Ag3 Ba2 Cu1 O4 [#12]
functional: GGA-PBEsol
median energy of the optical transitions: 4.758 eV
energy of mixing from BaCu2O2 and BaAg2O2 in the I41/amd structure: -2.401 meV/atom

Ti4GeC2P [P-6m2], neutral Ge interstitial, 32-atom cell
functional: r²SCAN+SOC
density of states within about 0.4 eV of the Fermi level: 0.407 states/eV per atom

In3 Pd2 [#164], Ta replacing Pd (TaPd), substituted fraction x = 1/12
functional: DFT-LDA
remark: doubtful: it includes the strain energy of another functional's geometry
substitution energy: 3.0 eV

D019 Ti$_{3}$Al, Mo replacing Ti (MoTi), substituted fraction x = 1/18
functional: SCAN
remark: doubtful: it includes the strain energy of another functional's geometry
substitution energy: 0.1 eV

B8 Hf1 Nb4 Ta1 [#12]
functional: r²SCAN
mean distance from Hf to its 12 nearest neighbours: 2.478 Å
mean distance from Ta to its 12 nearest neighbours: 2.476 Å

Ba1 In2 Pd1 Pt1(100) surface [#129], d$_{slab}$ = 4.7 Å
functional: HSE
calculated band gap: 0.0 eV

Nb2 S8 Sn1 Zr1 [#10], neutral Sn-on-Nb antisite defect (SnNb) (site 2 of 2), pure-element reservoirs, 24-atom supercell
functional: rVV10
defect formation energy: 2.1 eV

I5 K3 Na2 [#71], S replacing I (SI) (next to 4 K and 2 Na), substituted fraction x = 1/15
functional: evGW@r²SCAN
calculated gap between filled and empty levels: 4.228 eV

Pd2 Ti1 Zr1, (110) slab, ~13 Å thick, indexed on the ordered crystal's axes, outermost Pd replaced by Ni
functional: GGA-PBEsol
mean distance to the nearest neighbour: 2.604 Å
height between the outermost atoms: 10.87 Å
distance from a replaced site to the nearest atom of the rest of the film: 2.316 Å

As1 B2 In1 P2(11$\bar{2}$0) surface [#156], d$_{slab}$ = 3.5 Å
functional: GGA-PBEsol
surface energy: 0.5 J/m2

Au4 Si1 [#20], Ge replacing Si (GeSi), substituted fraction x = 1/6
functional: r²SCAN
lattice constant a: 6.027 Å
lattice constant b: 7.812 Å
lattice constant c: 7.860 Å
mean distance from the doped site to its 8 nearest neighbours: 2.615 Å
change in volume per atom: 0.932 %

Hg3Zn2Te5 [R3m]
functional: SevenNet-0+D3(BJ) (machine-learned potential)
shear modulus (Hill average): 8.70 GPa
Young's modulus (Hill average): 24.48 GPa
elastic constant C11: 55.78 GPa
elastic constant C12: 37.16 GPa
elastic constant C13: 35.24 GPa
elastic constant C33: 65.99 GPa